Simulation summary

Compound & System & Functional & Remark & log10 of the uptake rate ratio of Ru(0001) to SiOCH at 150 °C & log10 of the uptake rate ratio of Ru(0001) to SiOCH at 250 °C & log10 of the uptake rate ratio of Ru(0001) to SiOCH at 350 °C \\
\hline
bare Ru(0001) versus methylated amorphous SiO$_{2}$ (SiOCH model) with 2.8 Si-CH$_{3}$ per nm² and 1.4 OH per nm² & initial uptake of RuO4 after the inhibitor 3-hexyne (100 Pa; a layer with a one-molecule gap in each cell wherever it stays), precursor at 10 Pa & transition-state theory on r2SCAN+rVV10 (no better than guessing on published processes) & this method missed its lab check on sticking probabilities; first steps on ideal surfaces, not a film's selectivity; one patch of a glass that a learned potential made; the slab may have a lower form; this approach missed its lab check on selectivity; uptake on Ru(0001) may be too high; uptake on SiOCH may be too low & 13.2 & 11.5 & 10.2 \\